Calculated properties

SrCa₈Pd₆ (R3̄), neutral palladium-site vacancy, 30-atom cell, from the pure elements
functional: HSE06
remark: doubtful: it includes the strain energy of another functional's geometry
formation energy: 1.8 eV

MgCd5STe5 (P3m1), neutral S-on-Te antisite (site 2 of 5), 36-atom cell, from the pure elements
functional: HSE06
remark: doubtful: it includes the strain energy of another functional's geometry
formation energy: -0.3 eV

SnS (tin monosulfide) (P2₁/m), neutral sulfur-site vacancy, 32-atom cell, Sn-rich
functional: LDA
remark: doubtful: it includes the strain energy of another functional's geometry
formation energy: 1.2 eV

Sr₂Zn₄AlGe₃ (P4̄m2), neutral interstitial boron, 30-atom cell, from the pure elements
functional: BEEF-vdW
remark: doubtful: it includes the strain energy of another functional's geometry
formation energy: 2.3 eV